N replacing O (N<sub>O</sub>) in α-quartz SiO<sub>2</sub> (P3<sub>2</sub>21) (charge -1, C1 symmetry, atom: the defect's N, with 2 Si as neighbours) was studied in DFT (r2SCAN), where its Einstein wavenumber ν̃_E in the stiffest direction with the remaining atoms held fixed equals 1177 cm-1, its middle principal Einstein frequency of the atom with the rest of the lattice held fixed equals 529 cm-1 and its single-atom vibrational frequency in the softest direction with all other atoms frozen equals 315 cm-1.